DFT results

According to HSE12, rhombohedral TaNb2WO6 [R3] has a DOS near E_F (about ±0.4 eV) of 0.378 states/eV per atom. According to HSE06, tetragonal BaSrCuO2Se [I4/mmm] has a DOS near E_F (about ±0.4 eV) of 0.218 states/eV per atom and an energy relative to the composition-weighted average of Ba2CuO2Se and Sr2CuO2Se in their P4/mmm forms of 14.59 meV atom⁻¹. At the r2SCAN level, orthorhombic ordered Mg0.5Zn1.5Pt [Cmmm] shows a DOS near E_F (about ±0.4 eV) of 0.300 states/eV per atom. According to rev-vdW-DF2, rhombohedral SrCa3Rh6Mg2 [R3m] (remark: doubtful: the average over energy may be far from the value at the Fermi level itself, and can even change the other way) has a DOS near E_F (about ±0.4 eV) of 0.929 states/eV per atom. According to PBEsol+SOC, tetragonal Co6CuRuAl4 [I4mm] has a DOS near E_F (about ±0.4 eV) of 0.982 states/eV per atom, a maximum spin magnetic moment on a single atom of 1.294 Bohr magnetons and a max. abs. orbital moment on a single atom of 0.045 Bohr magnetons. At the r2SCAN level, monoclinic Mg3Pd6Ag2Au [C2/m] shows a DOS near E_F (about ±0.4 eV) of 0.324 states/eV per atom, a maximum zone-centre phonon frequency ω_max of the modelled cell of 241.3 1/cm and an energy relative to the composition-weighted average of MgPd2Ag and MgPd2Au in their P4/mmm forms of -0.967 meV atom⁻¹. According to SG4, TaAu4 [I4/m] has a DOS near E_F (about ±0.4 eV) of 0.652 states/eV per atom. At the vdW-DF-C09 level, TaMo3Ru4Au4 [Imm2] shows a DOS near E_F (about ±0.4 eV) of 0.734 states/eV per atom. At the HISS level, orthorhombic LaZnAl2Si [Fmm2] shows a DOS near E_F (about ±0.4 eV) of 0.374 states/eV per atom. At the r2SCAN level, orthorhombic Sr2Au2PSb [Amm2] shows a DOS near E_F (about ±0.4 eV) of 0.185 states/eV per atom and a maximum zone-centre phonon frequency ω_max of the modelled cell of 237.4 1/cm. At the SOGGA level, orthorhombic Mg5ScPd3Zn3 [Imm2] shows a DOS near E_F (about ±0.4 eV) of 0.396 states/eV per atom. At the AM05 level, orthorhombic Mn2FeCoNi8 [Fmmm] (remark: not the ground state) shows a DOS near E_F (about ±0.4 eV) of 1.419 states/eV per atom, a spin polarization near E_F of -14.71 % and a maximum spin magnetic moment on a single atom of 2.987 Bohr magnetons. At the r2SCAN level, rhombohedral Pb8Si7C [R3m] (cell parameters taken from Sn8Si7C) shows a DOS near E_F (about ±0.4 eV) of 0.161 states/eV per atom. At the PBEsol level, TaMoRu2Au2 [Amm2] shows a DOS near E_F (about ±0.4 eV) of 0.689 states/eV per atom and a maximum zone-centre phonon frequency ω_max of the modelled cell of 232.0 1/cm. According to WC, rhombohedral CaCdRuZn3 [R3m] has a DOS near E_F (about ±0.4 eV) of 0.385 states/eV per atom. According to HSE06, tetragonal Zr2CO [P4/mmm] has a DOS near E_F (about ±0.4 eV) of 0.307 states/eV per atom and a maximum zone-centre phonon frequency ω_max of the modelled cell of 561.0 1/cm. According to optB88-vdW, monoclinic Y4Hf3ZrBi4 [C2/m] has a DOS near E_F (about ±0.4 eV) of 0.969 states/eV per atom. At the GAM level, tetragonal ordered Sn0.9Si0.1 [I-4] shows a DOS near E_F (about ±0.4 eV) of 0.097 states/eV per atom. At the GFN1-xTB (tight binding) level, Ti2Mo2SSe7 [P3m1] (remark: doubtful: it relaxed to a cell whose proportions differ from the given one's by over 8%) shows a DOS near E_F (about ±0.4 eV) of 0.642 states/eV per atom. According to optB88-vdW, Cu2HfSe3 [P21/m] (on the lattice of Cu2HfS3) has a DOS near E_F (about ±0.4 eV) of 0.072 states/eV per atom. At the r2SCAN level, tetragonal Ir2PtNiAl2 [P4mm] shows a DOS near E_F (about ±0.4 eV) of 0.734 states/eV per atom. At the r2SCAN+SOC level, tetragonal YLuAl2 [P4/mmm] shows a DOS near E_F (about ±0.4 eV) of 0.398 states/eV per atom and an energy relative to the composition-weighted average of YAl and LuAl in their Pm-3m forms of 10.16 meV atom⁻¹. At the rev-vdW-DF2 level, orthorhombic Ba2Br5 [Ibam] ((001) biaxial strain, ε = -1.5%) (remark: doubtful) shows a DOS near E_F (about ±0.4 eV) of 0.281 states/eV per atom. At the PBEsol level, orthorhombic Mo2CoPt5 [Amm2] shows a DOS near E_F (about ±0.4 eV) of 0.950 states/eV per atom, a spin polarization near E_F of -15.14 %, a polycrystalline shear modulus in the Voigt-Reuss-Hill approximation of 107.0 GPa, a Hill Young's modulus E_H of 285.6 GPa, a maximum zone-centre phonon frequency ω_max of the modelled cell of 218.8 1/cm and a maximum spin magnetic moment on a single atom of 0.897 Bohr magnetons. At the PBEsol level, VS2 [P42/mnm] shows a DOS near E_F (about ±0.4 eV) of 0.750 states/eV per atom. At the HISS level, D022 titanium trialuminide [I4/mmm] shows a DOS near E_F (about ±0.4 eV) of 0.326 states/eV per atom and a maximum zone-centre phonon frequency ω_max of the modelled cell of 372.6 1/cm. At the r2SCAN level, monoclinic Ga4Al2N4SbP [Cm] shows a DOS near E_F (about ±0.4 eV) of 0.072 states/eV per atom. According to rev-vdW-DF2, rhombohedral MoTe3S8 [R-3m] has a DOS near E_F (about ±0.4 eV) of 0.406 states/eV per atom, a spin polarization near E_F of 2.49 % and a maximum spin magnetic moment on a single atom of 0.293 Bohr magnetons. At the r2SCAN level, TiMo2Ga9 [Fmmm] (on the lattice of TiMo2Al9) shows a DOS near E_F (about ±0.4 eV) of 0.373 states/eV per atom. According to PBEsol, triclinic AgAuSn4Bi6 [P1] has a DOS near E_F (about ±0.4 eV) of 0.249 states/eV per atom, a maximum zone-centre phonon frequency ω_max of the modelled cell of 150.6 1/cm and an energy relative to the composition-weighted average of AgSn2Bi3 and AuSn2Bi3 in their Cc forms of 0.236 meV atom⁻¹. According to PBEsol, orthorhombic ZrMn2B4 [Imm2] (remark: doubtful: it relaxed to a cell whose proportions differ from the given one's by over 8%) has a DOS near E_F (about ±0.4 eV) of 0.539 states/eV per atom, a spin polarization near E_F of 17.79 %, a polycrystalline shear modulus in the Voigt-Reuss-Hill approximation of 106.4 GPa, a Hill Young's modulus E_H of 275.3 GPa, a maximum zone-centre phonon frequency ω_max of the modelled cell of 1047 1/cm and a maximum spin magnetic moment on a single atom of 1.392 Bohr magnetons. According to r2SCAN, YFe2Al2C [P4/mmm] has a DOS near E_F (about ±0.4 eV) of 0.411 states/eV per atom and a maximum zone-centre phonon frequency ω_max of the modelled cell of 713.1 1/cm.